crystal	case	method	remark	solute energy at the fracture surface, left in place after cleavage, relative to substitutional solution in bulk Al (negative = segregates) [eV]
Mg segregated at the Σ5 (210)[001] symmetric tilt grain boundary in fcc Al	one solute atom per 0.89 nm²	r2SCAN	not checked against measurements	-0.40